compound; symmetry; system; method; remark; result
monoclinic HfO2; P21/c; Cu on Hf's site, charge 0, spin 1/2, about C1 symmetry, nucleus: Hf with 7 O at 2.06 to 2.16 Å, 2.06 Å from the atom with the most spin; r2SCAN on HSE06 geometries; a lower, rearranged state exists; net spin on the atom (in its Voronoi cell) -0.017 electrons
interstitial H near the interface of amorphous Al2O3 on amorphous SiO2; -; 0.3 Å into the amorphous SiO2 from interface 2, bonded to 1 O at charge +1, bonded to 1 Al at charge -1; hybrid DFT (HSE06); "one site in one model; this method missed its lab check"; "transition level above valence band of amorphous Al2O3 (+1/-1) 3.92 eV; transition level below conduction band of amorphous Al2O3 (+1/-1) 1.52 eV; transition level above valence band of amorphous SiO2 (+1/-1) 4.40 eV; transition level below conduction band of amorphous SiO2 (+1/-1) 3.07 eV"
amorphous In-Ga-Zn oxide (In:Ga:Zn = 3:1:2); -; "O atom (of a hydroxyl; neighbours Zn at 1.94 Å (which has 4 O), Zn at 2.11 Å (4 O), In at 2.30 Å (6 O); H at 0.975 Å; 0.98 Å from the defect) at interstitial H (charge +1; as a hydroxyl; nearest metals Zn at 2.3 Å, Zn at 2.5 Å, Zn at 2.5 Å, In at 2.6 Å and In at 2.7 Å)"; HSE06 ΔSCF on r2SCAN geometries; "a learned potential made the glass; without the cell's charged background, about 0.2 eV higher per unit of positive charge"; core-level O 1s binding-energy shift (relative to its element's mean in the defect-free film) 2.00 eV
WCl₄(OH)⁺ + Cl + 2e⁻ channel in electron ionization of gaseous WCl₅(OH); -; -; ωB97M-V//ωB97X-D3(BJ); not checked against measurements; thermochemical threshold energy at 0 K 10.44 eV
the reaction SiCH3* → CH3* + Si* on Ni-terminated δ-Ni2Si(100) (axes b < a < c); -; -; RPBE//rev-vdW-DF2; "not checked against measurements; the surface itself rearranges"; reaction energy (each species adsorbed separately) 0.49 eV
W; Im-3m; free-standing 0.47 nm diameter [111] nanowire, 3 atoms per repeat; DFT (r2SCAN); "not checked against measurements; magnetic here, unlike the bulk, perhaps spuriously"; "excess energy over the bulk crystal (0 K) 3.181 eV/atom; excess energy per nominal surface area (0 K) 3.76 J/m²"
excess oxygen atom in a-Ta₅₀Si₂₀N₃₀; -; 1 cell, minimum-energy site, neighbor distances d(Ta) = 2.04, 2.12, 2.13, 2.16 Å, excl. ZPE; DFT (r2SCAN); "not checked against measurements; a learned potential made the glass"; solution energy at the most stable site (per atom, from triplet O2 gas) -3.64 eV
Ce-doped polar orthorhombic Hf₀.₂₅Zr₀.₇₅O₂ (Pca2₁) with Ce on 3.12% of cation sites; -; zero stress, single Zr₂₄Hf₇CeO₆₄ SQS, single domain, axis 1 ∥ long axis, axis 3 ∥ P (fluorite reference); DFT (PBEsol); not checked against measurements; "elastic constant C44 83 GPa; elastic constant C55 84 GPa; elastic constant C66 120 GPa"
alpha-Al₂O₃; -; P atom occupying an Al lattice site, charge +1, spin 1/2, about C3 symmetry, nucleus: P with 3 O at 1.64 Å, part of the defect and with the most spin; r2SCAN on HSE06 geometries; "this charge is never the stable one; the isotropic part lacks core polarization"; "isotropic ³¹P hyperfine coupling a 5936 MHz; axial ³¹P hyperfine coupling b (A∥ = a + 2b) 141 MHz"
AuLa; Cmcm; DFT-r2SCAN optimised structure, a0 < c0 < b0; LAK; -; mean Fermi velocity 5.60 ×10⁵ m/s
reaction CHCC* → CCC* + H* on Si-terminated ZrSi2(021) (axes c < a < b); -; -; rev-vdW-DF2; not checked against measurements; reaction energy (each species adsorbed separately) 0.41 eV
gas-phase dissociative electron attachment e⁻ + SiCl3(NMe2) → SiCl3⁻ + NMe2; -; -; B2GP-PLYP-D3(BJ)//ωB97X-D3(BJ); not checked against measurements; thermochemical threshold energy at 0 K 1.31 eV
InMg; P4/mmm; -; r2SCAN + Boltzmann transport; this method missed its lab check; "electron mean free path at 295 K, as ρλ over the phonon-limited resistivity (along a) 15.5 nm; electron mean free path at 295 K, as ρλ over the phonon-limited resistivity (along c) 14.3 nm; current-weighted electron mean free path at 295 K (along a) 16.4 nm; current-weighted electron mean free path at 295 K (along c) 15.2 nm"
TiAl3-type Ga₃Hf; -; -; r2SCAN + SOC; not checked against measurements; "squared Drude plasma energy (along a) 32.4 eV²; squared Drude plasma energy (along c) 26.5 eV²"
one Ti atom on free-standing monolayer 1H-MoSe2 with O in place of one Se of the upper face; -; where it lands from below; r2SCAN+rVV10; this method missed its lab check; height above the sheet's mid-plane -3.14 Å
β-Si₃N₄; -; C–H defect pair (C(Si)–Hᵢ), charge 0, spin 1/2, about Cs symmetry, nucleus: Si with 4 N at 1.72 to 1.80 Å, 2.93 Å from the atom with the most spin, mean of 2 alike; hybrid DFT (HSE06); "this charge is never the stable one; the isotropic part lacks core polarization"; "isotropic ²⁹Si hyperfine coupling a -36.5 MHz; axial ²⁹Si hyperfine coupling b (A∥ = a + 2b) -2.82 MHz"